First-principles data

Randomly distributed Al vacancies in Al$_6$Re in Cmcm (c = 6.1/100 per lattice site, or 7% relative to Al sites only) was studied in DFT (PBEsol) (remark: the perfect host distorts too; many defects may have changed form on relaxing; not fully relaxed), where its minimum Re–Re nearest-neighbor distance equals 4.31 Å, its d$_{min}$(Re–Al) equals 2.46 Å and its minimum Al–Al nearest-neighbor distance equals 2.47 Å.